Calculated properties

Calculations on substitutional Fe on the Ir site in Ir3Ru [Pm-3m] (1 in 24) with DFT-PBEsol (remark: doubtful) yield a M_tot per cell of 1.693 μB.
Calculations on the neutral P self-interstitial in TiCaP2O8 [C2/m] (36-atom cell) with optB88-vdW+U yield a M_tot per cell of 1 μB and a largest single-site spin moment (m_max) of 0.935 μB.
With DFT-PBEsol, we obtain for substitutional vanadium on the Ti site in tetragonal TiPbO3 (25% V) (remark: doubtful: it relaxed to a cell whose proportions differ from the given one's by over 8%) a M_tot per cell of 1 μB and a largest single-site spin moment (m_max) of 0.657 μB.
With BEEF-vdW, we obtain for a neutral Zn vacancy (site 2 of 6) in MgZn6Se5Te2 [R3m] (42-atom cell) (remark: doubtful) a M_tot per cell of 0.222 μB and a largest single-site spin moment (m_max) of 0.036 μB.